cristobalite-type germania(001) surface (space group No. 92), 9.1-Å-thick slab | HSE06 | electron affinity χ 5.59 eV
c-silicon(111) surface, 12.6-Å-thick slab passivated with hydrogen | r2SCAN | electron affinity χ 3.71 eV
ordered Sn₀.₇₅Ge₀.₂₅Se (space group No. 8), two-dimensional (2D) nanosheet, layer count 1 | PBE (remark: doubtful) | electron affinity χ 3.46 eV
NaGeNO(100) surface (space group No. 29), 14.0-Å-thick slab | HSE06@PBE | electron affinity χ 2.84 eV
ordered PbS₀.₆Se₀.₂Te₀.₂(112̄0) surface (space group No. 160), 4.3-Å-thick slab | PBEsol | electron affinity χ 3.24 eV
Si₃Ge₂Sn(112̄0) surface (space group No. 156), 4.0-Å-thick slab passivated with hydrogen | HSE03 | electron affinity χ 2.74 eV
AlGaInAs₃, slab model of the (100) surface, approximately 8 Å in thickness, {100}-oriented with respect to the parent tetragonal axes | r²SCAN+D3(BJ) | electron affinity χ 4.01 eV
ordered AlSe₀.₅S₀.₅, two-dimensional (2D) nanosheet | r2SCAN | electron affinity χ 3.91 eV
HCdOCl(112̄0) surface (space group No. 186), 7.3-Å-thick slab | r²SCAN+rVV10 | electron affinity χ 3.89 eV
ordered ZrNCl₀.₅Br₀.₅, substitutional vanadium on the Zr site (site 1 of 2) in a sheet, substitution level 1/8 | HSEsol (remark: doubtful) | electron affinity χ 4.68 eV
baddeleyite (zirconium dioxide), (010)-oriented surface, 10.4-Å-thick slab | PBE | electron affinity χ 1.65 eV [measured: ZrO2 (phase not stated): electron affinity 2.07 eV]
beta-germanium(IV) nitride(0001) surface (space group No. 176), 4.6-Å-thick slab | PBEsol | electron affinity χ 5.66 eV
beta-silicon nitride(0001) surface (space group No. 176), 7.3-Å-thick slab | RPBE | electron affinity χ 3.75 eV [measured: Si3N4 (amorphous): electron affinity 2.1 eV]
rock-salt AgCl (space group Fm-3m), (001) surface, 8.4 Å film | PBE | electron affinity χ 4.43 eV [measured: AgCl (Fm-3m): electron affinity 3 eV]
3R-tungsten disulphide, two-dimensional (2D) nanosheet, 2-layer | r2SCAN (remark: doubtful) | electron affinity χ 3.88 eV
MgAgAs-type SnAuSc(110) surface, 4.6-Å-thick slab | LDA | electron affinity χ 3.72 eV